## C$_{38}$H$_{24}$Co$_{2}$N$_{6}$O$_{10}$ (space group No. 2)
r2SCAN+rVV10 shifted to the HSE06 gap results
refractive index at 589 nm in a direction 25° from the a axis: 1.56
real part of the refractive index at 589 nm with the electric field 30° off the b axis: 1.95
refractive index n for 589 nm light polarised at 55° to the c axis: 2.10

## AuK$_{3}$O$_{2}$ (space group No. 136)
r2SCAN shifted to the HSE06 gap results
n$_{⊥c}$ (λ = 589 nm): 1.90
real part of the refractive index for E ∥ c at 589 nm: 1.82

## PbCa$_{2}$SrBr$_{8}$ (space group No. 10)
r2SCAN+rVV10 shifted to the HSE06 gap results
refractive index n for 589 nm light polarised at 20° to the c axis: 1.91
refractive index at 589 nm in a direction 19° from the a axis: 1.92
real part of the refractive index for E ∥ b at 589 nm: 1.94

## SnBiAgTe$_{3}$ (space group No. 11)
r2SCAN+rVV10 shifted to the HSE06 gap results
real part of the refractive index for E ∥ b at 589 nm: 4.89
index of refraction for 589 nm light polarized perpendicular to the bc-plane: 3.89
real part of the refractive index for E ∥ c at 589 nm: 5.11

## C$_{7}$H$_{16}$ClNO$_{4}$ (space group No. 4)
r2SCAN+rVV10 shifted to the HSE06 gap results
real part of the refractive index for E ∥ b at 589 nm: 1.60
refractive index n for 589 nm light polarised at 42° to the c axis: 1.61
refractive index at 589 nm in a direction 40° from the a axis: 1.62

## AgLuCaS$_{3}$ (space group No. 12)
r2SCAN shifted to the HSE06 gap results
refractive index at 589 nm in a direction 7° from the a axis: 2.60
real part of the refractive index for E ∥ b at 589 nm: 2.63
n (λ = 589 nm, E nearly ⊥ ab): 2.65

## Tl3BSe3 (space group P21/m)
r2SCAN+rVV10 shifted to the HSE06 gap results
refractive index n for 589 nm light polarised at 29° to the c axis: 3.28
real part of the refractive index for E ∥ b at 589 nm: 3.84
refractive index at 589 nm in a direction 36° from the a axis: 3.94

## TlBiP2S6 (space group P21)
r2SCAN shifted to the HSE06 gap with spin–orbit coupling results
real part of the refractive index for E ∥ b at 589 nm: 3.08
refractive index at 589 nm in a direction 14° from the a axis: 3.12
refractive index n for 589 nm light polarised at 15° to the c axis: 3.36